Calculated properties

## amorphous In-Ga oxide (In:Ga = 3:1), O atom (bonded to 2 In and 2 Ga; 3.99 Å from the defect) at interstitial H (charge -1; as a hydroxyl; nearest metals In at 2.4 Å, Ga at 2.6 Å, In at 2.6 Å, In at 2.7 Å and In at 2.8 Å)
HSE06 on r2SCAN geometries results
remark: such values missed their lab check; a learned potential made the glass; it may ionize in a larger cell; metals trap two of the electrons, and in HSE06 such forms are almost never as stable as charge +1
nuclear quadrupole coupling constant C_Q of ¹⁷O: -2.88 MHz

## amorphous Ga-Zn oxide (Ga:Zn = 5:1), O atom (bonded to 2 Ga and 1 Zn at 1.81 to 2.08 Å), defect-free, quenched sample 6
r²SCAN results
remark: such values missed their lab check; a learned potential made the glass
nuclear quadrupole coupling constant C_Q of ¹⁷O: 4.64 MHz
quadrupole asymmetry parameter η: 0.39